Computed values

Compound, Method, Result
⅔ F + ⅓ H on diamond (111) at −1.75% strain, VASP (PBE), grafting energy 0.737 eV per site
Ge(111) with mixed F/I/OLi termination (1/3 ML each) under −2% strain, PBEsol, grafting energy -0.756 eV per site
Si(111) surface with 2/3 ML of Cl and 1/3 ML of H at a strain of −3%, our DFT code (LDA), grafting energy -0.472 eV per site
F-terminated Si-face 3C-SiC(111), VASP (PBE), grafting energy -1.13 eV per site; ionisation potential 8.45 eV
Si(111) with mixed Br/H/SiH₃ termination (1/3 ML each) under +0.5% strain, VASP (PBE), grafting energy -0.242 eV per site; ionisation potential 4.95 eV; electron affinity 4.40 eV
As/CF₃/CN-terminated Ge(111) (1:1:1), VASP (PBE), grafting energy 0.257 eV per site; ionisation potential 6.78 eV
silicon (111) functionalized with a 2:1 mixed monolayer of chlorine and NC, PBEsol, grafting energy -0.523 eV per site
Si(111) with mixed H/I/OCH₃ termination (1/3 ML each) under −1.5% strain, our DFT code (LDA), grafting energy -0.468 eV per site; ionisation potential 4.54 eV; electron affinity 4.20 eV
"(2/3 CN + 1/3 P)/3C-SiC(111) (C face, ε = −2.5%)", our DFT code (LDA), grafting energy 0.304 eV per site; ionisation potential 10.2 eV; electron affinity 9.05 eV
⅔ H + ⅓ OH on diamond (111) at −3% strain, PBEsol, grafting energy 0.310 eV per site
1:1:1 Cl/H/NH₂-terminated 3C-SiC(111) (Si face), our DFT code (LDA), grafting energy -0.429 eV per site; ionisation potential 5.68 eV; electron affinity 4.36 eV
F/NH₂/OLi-terminated diamond (111) (1:1:1 ratio), PBEsol, grafting energy 0.952 eV per site
"As/CCH/H-terminated 3C-SiC(111) (1:1:1, Si face, ε = −3%)", PBEsol, grafting energy 0.369 eV per site
Br on the Si face of 3C-SiC(111), VASP (PBE), grafting energy 0.424 eV per site
⅔ Sb + ⅓ As on Ge(111) at +0.7% strain, PBEsol, grafting energy -0.389 eV per site
Si(111) terminated with 2/3 ML CN and 1/3 ML CF₃ under −2% strain, PBEsol, grafting energy 0.386 eV per site